DFT results

Cd2SeO in P-4m2, tetragonal
functional: DFT (r2SCAN)
formation energy: -0.91 eV per atom

ScB3N4 in P-43m
functional: DFT (r2SCAN)
volume: 7.8 A^3/atom

YCuS2 in P3m1, trigonal
functional: OFR2
effective mass of electrons: 0.83 m_e

Fe4TiSi3 in P4/mmm, tetragonal, -2% biaxial strain in the (001) plane
functional: DFT (r2SCAN)
strain perpendicular to the (001) plane: 1.257 %